First-principles data

According to r2SCAN+rVV10, Ni_4/MgO(100) (clean surface) (before reaction with the surface) (remark: this method missed its lab check) has an energy of the heaped or upright form less the flat-lying form of -0.41 eV.
At the r2SCAN+rVV10 level, the reaction Si-CH3 + HBr → Si-Br + CH4 of one molecule with one Si-CH3 bond in low-k organosilicate glass (SiCOH) with a 2:3 CH3:Si ratio (Si₂₇C₁₈O₄₅H₅₄ supercell) (bare network before the molecule enters, at one typical 1.84 Å bond between the target Si center with 3 O and 1 C ligands and a leaving C connected to 3 H and 1 Si at 110, 112 and 112 degrees to that bond) (remark: the glass is a bond-switching model) shows a Bader charge of the attacked Si of 3.15 e and a Bader charge of the leaving C of -0.74 e.
At the B2GP-PLYP-D3(BJ)//ωB97X-D3(BJ) level, the splitting of a free [AlI₃]2 molecule into two separate AlI₃ monomers (remark: not checked against measurements) shows a bond dissociation energy at 0 K of 1.23 eV.
According to PBEsol on r2SCAN geometries, one impact of a neutral 5 eV H atom on F-Si(100)(2×1) with one Si-F bond on each dimer atom (incident along the normal, on a line that passes 1.31 Å from Si 2.5 Å below the top and 0.63 Å from Si 3.9 Å below the top, slab at 0 K, at the moment of the greatest force on the projectile) (remark: not checked against measurements; one trajectory, not a mean) has a potential energy (relative to the slab at rest and the projectile far away) of 4.11 eV.
At the r2SCAN+rVV10 level, the band of the bend of OH bonded to Si (mixed with the rock of CH3 bonded to N; the higher in wavenumber of 2 such; 2 modes per cell) at the reacting site before the step O-H* + O-Hf(C5H5)(NMe2)2* → (O)2Hf(C5H5)(NMe2)* + HNMe2 (earlier: HfCp(NMe2)3 binds at O-H and loses NMe2 as HNMe2) on amorphous SiO₂ with 4.1 OH/nm² (in-plane cell area of 1.5 nm²) (remark: such values missed their lab check in r2SCAN+rVV10; one small patch, and a learned potential made the glass) shows a harmonic wavenumber (intensity-weighted mean) of 1144 cm-1.
At the r2SCAN on HSE06 geometries level, the (F_O–v_Al) defect complex in alpha-Al₂O₃ in R-3c, No. 167 (charge 0, spin 1, about C1 symmetry, nucleus: Al with 6 O at 1.82 to 1.99 Å, 1.93 Å from the atom with the most spin) (remark: the isotropic part lacks core polarization) shows an isotropic ²⁷Al hyperfine coupling a of -10.6 MHz and an axial ²⁷Al hyperfine coupling b (A∥ = a + 2b) of 0.57 MHz.
According to PBE0-D3(BJ)//ωB97X-D3(BJ), gaseous CoCl2(NH2) (name: amidodichlorocobalt) (remark: not checked against measurements) has a vertical ionization energy of 9.81 eV, an adiabatic ionization energy of 9.63 eV, a vertical electron affinity of 3.01 eV and an adiabatic electron affinity of 3.29 eV.
According to r2SCAN+rVV10, the reaction NH3(g) → N(surface) + 3/2 H2(g) on Cu(111) slab, initially bare, with N surface coverage of 6.1 atoms per square nanometre (surface area of 0.66 nm² per cell) (remark: this method missed its lab check; a rebuilt layer, which a real surface needn't reach) has a mean reaction energy (from zero up to this coverage) of 2.01 eV.
According to harmonic transition-state theory on r2SCAN+rVV10//rev-vdW-DF2, the dissociation of adsorbed Al(C₂H₅)₃ into adsorbed Al(C₂H₅)₂ and C₂H₅ on the Al-terminated RuAl(100) surface precovered with 14.9 aluminum atoms per nm² (in-plane cell area 1.07 nm²) (remark: the same calculation in rev-vdW-DF2 missed its lab check on clean surfaces' barriers; an adsorbed state may be short-lived; the layer is metastable; no saddle, as the path falls straight to the products; may be too fast, as any rise to the separated fragments isn't counted) has a log10 of the forward rate constant in s⁻¹ (200 °C) of 11.9, a log10 of the forward rate constant in s⁻¹ (300 °C) of 12.0 and a log10 of the forward rate constant in s⁻¹ (400 °C) of 12.0.
At the RPBE//rev-vdW-DF2 level, CH₃N(C)CH₂CNCH on Ni(111) (remark: the same calculation in rev-vdW-DF2 missed its lab check) shows a formation energy (against CH4(g), NH3(g) and H2(g)) of 8.98 eV.
According to ωB97X-D3(BJ), gaseous VCl3(NCO) (name: trichloro(isocyanato)vanadium) has a zero-point energy of 0.482 eV, a lowest harmonic wavenumber of 30 cm-1 and a highest harmonic wavenumber of 2316 cm-1.
According to transition-state theory on optB88-vdW//r2SCAN+rVV10, the reaction O-H* + MoCl5 → O-MoCl4* + HCl at a full inhibitor layer of butanethiol (bound by BuSH + OH* → C4H9S* + H2O; 3.3 per nm²), less one molecule per cell, on amorphous HfO₂ with 6.7 OH/nm² (A = 1.19 nm², P = 10 Pa) (remark: not checked against measurements; one patch of a glass that a learned potential made; with estimated vibrations) has a log10 of the reaction probability per collision (400 °C) of 0.0.
According to DFT (PBEsol), rutile TiO2 ((101) film at -1% biaxial strain, space group P21/c, the ideal rutile cell's axes, single domain at 0 K and fixed strain) (remark: the same calculation in r2SCAN+rVV10 missed its lab check; undoped rutile TiO2 comes out much too soft) has a permittivity between fields of ±1 MV/cm (normal to the film) of 329, a polarization induced by 1 MV/cm (normal to the film) of 29.02 μC/cm² and an energy density stored at 1 MV/cm (normal to the film) of 10.47 J/cm³.
At the TASK on r2SCAN+rVV10 geometries level, 2H-WSe2 (P63/mmc) with Nb on 3.12% of the W sites (5.0×10²⁰ cm⁻³) (bulk layered crystal, periodic array of neutral dopants, at the undoped r2SCAN+rVV10 lattice, no spin-orbit coupling) (remark: the same calculation in HSE06 missed its lab check) shows a computed change in the band gap on doping (between the host-like band edges) of -0.038 eV.
According to optB88-vdW//rev-vdW-DF2, Si₂H₆* dissociation to SiH₃SiH₂* + H* on N(CH₃)₂/Mo(110) with 4.5 N(CH₃)₂ species/nm² (in-plane cell area 1.12 nm²) (remark: the same calculation in rev-vdW-DF2 missed its lab check on clean surfaces' barriers; the saddle is mainly another motion than the bond's breaking) has an energy of the transition state relative to the gas-phase reactant of 0.51 eV.
At the RPBE//rev-vdW-DF2 level, the reaction Ta(N(CH3)2)5* → Ta(N(CH3)2)4* + N(CH3)2* on Si-terminated TaSi2(10-12) shows an energy of the transition state relative to the gas-phase reactant of 1.71 eV.
According to ωB97M-V//ωB97X-D3(BJ), the gas-phase dissociation MoCl2(OMe)⁺ → MoCl(OMe) + Cl⁺ (remark: not checked against measurements) has a dissociation energy at 0 K of 9.14 eV.
According to r2SCAN meta-GGA, interstitial H near the interface of Al2O3 on GaN(0001) (3.5 Å into the GaN from interface 2, the N face, (000-1), of GaN against Al2O3, bonded to 1 N at charge +1, bonded to 3 Ga at charge -1, Fermi level at the VBM of GaN, against H2 molecules) (remark: one site in one model; its depth differs with its charge; not checked against measurements) has a formation energy (charge +1) of -0.70 eV and a formation energy (charge -1) of 4.07 eV.
According to r2SCAN + Boltzmann transport with a constant mean free path, MgAg2In in Fm-3m (r2SCAN structure) (remark: not checked against measurements; the lattice has imaginary phonons at 295 K in one or more functionals) has a transverse orbital magnetoresistance Δρ/ρ (averaged over three axes, with field times mean free path at 100 T nm) of 1.2 %, a transverse orbital magnetoresistance Δρ/ρ (averaged over three axes, with field times mean free path at 1000 T nm) of 26 %, a longitudinal orbital magnetoresistance Δρ/ρ (averaged over three axes, with field times mean free path at 100 T nm) of 0.58 % and a longitudinal orbital magnetoresistance Δρ/ρ (averaged over three axes, with field times mean free path at 1000 T nm) of 17 %.
At the PBE0-D3(BJ)/SMD//B3LYP-D4 level, the reaction of HCl with InCl₂(H₂O)–SbH₂ (model compound for InSb) that cleaves the In–Sb linkage in aqueous solution (explicit solvation by 3 extra waters, 1 molar etchant in preassociated form, bond from metal to entering group formed first) (remark: this method missed its lab check; the change with temperature is unreliable; the metal has fewer neighbors than in many solids, so may react far more easily than its film; the metal may hold too few waters; ωB97M-V's barriers on metals are below measured ones) shows a log10 of the Eyring rate per bond in s⁻¹ (80 °C, 1 mol/L of preassociated etchant) of 1.3.
At the PBEsol + Boltzmann transport with a constant mean free path level, dhcp La in P6₃/mmc, No. 194 (r2SCAN-optimized geometry) (remark: the same calculation in r2SCAN missed its lab check; the structure isn't fully relaxed; the lattice has imaginary phonons at 295 K in one or more functionals) shows an apparent carrier density from the size of the mean Hall coefficient at 295 K of 1.56 ×10²² cm⁻³ and a Hall mobility at 295 K per nm of mean free path of 3.27 cm²/(V s).
According to r2SCAN with semicore states, an O atom (bonded to 3 In and 1 Zn at 2.08 to 2.31 Å) in a-InGaZnO (In:Ga:Zn = 3:1:1) (quenched, defect-free, sample ID 4) (remark: such values missed their lab check; a learned potential made the glass) has a quadrupole coupling C_Q of ¹⁷O of 2.70 MHz.
According to RPBE on rev-vdW-DF2 geometries, one Al atom on free-standing monolayer 1H-NbS2 with two S vacancies, one in each face and as close as they can be (remark: the same calculation in r2SCAN+rVV10 missed its lab check) has a binding energy (at its deepest site, against the free atom, positive if bound) of 3.44 eV, an energy relative to the free atom (at the transition state for passing through) of -1.86 eV, an energy relative to an adatom on the pristine sheet (at its deepest site) of -0.14 eV and an energy relative to an adatom on the pristine sheet (at the transition state for passing through) of 1.43 eV.
At the PBE0-D3(BJ)//ωB97X-D3(BJ) level, gaseous Zr(tBu)Cl3 (name: (tert-butyl)trichlorozirconium) (remark: not checked against measurements) shows a vertical ionization energy of 8.74 eV, an adiabatic ionization energy of 7.97 eV, a vertical electron affinity of 0.64 eV, an adiabatic electron affinity of 1.14 eV and an anion vertical detachment energy of 1.68 eV.